First-principles data

Formula	Space group	Case	Functional	Remark	Result
(100) Ca2CuFeO3Se surface	P4/nmm, no. 129	3.8 Å film	hybrid DFT (HSE06)	-	magnetic moment 0.61 μB/atom
ScCuIn	P63/mmc	(11-20) surface, 6.7 Å film	BEEF-vdW	doubtful	density of states within about 0.2 eV of the Fermi level 0.963 states/eV per atom
Ag3PO4	P-1, no. 2	As-on-P substitution (As(P)), 1 in 4	DFT (r2SCAN)	-	computed widest gap near the Fermi level 0.629 eV; computed gap between filled and empty levels 0.629 eV
α-Li2O	-	Cr-on-Li substitution (Cr(Li)), 1 in 32	DFT (PBEsol)	-	substitution energy 4.34 eV
In2PSb	C2	(100) surface, 17.5 Å film	DFT (PBEsol)	-	electron affinity 4.19 eV
Hf2CrRh	P4/mmm	(110) surface, 4.5 Å film	HISS	-	computed band gap 0.00 eV
(11-20) TaNb2VN4 surface	P3m1, no. 156	7.2 Å film	DFT (PBEsol)	-	density of states within about 0.2 eV of the Fermi level 0.442 states/eV per atom; spin polarisation near the Fermi level -7.64 %; largest spin moment on one atom 0.747 μB
Sc3Ru2NiSn3	-	thin (10-10)-oriented layer, about 13 Å thick (on the ordered crystal's own axes)	DFT (LDA)	-	density of states within about 0.2 eV of the Fermi level 0.824 states/eV per atom